Calculated properties

aqueous [Co(C2H3N3)2(H2O)4]²⁺ ion, octahedral, quartet, ligand bound by 2 ring N, protonated at ring N ×2; ligand, in any protonation state: 1,2,4-triazole by ωB97M-V/SMD//B3LYP-D4 with no outer waters => Co-N(ring) bond order (Wiberg) 0.21, smallest Wiberg bond order among the Co–OH2 bonds 0.14, largest Wiberg index between cobalt and any aqua ligand 0.15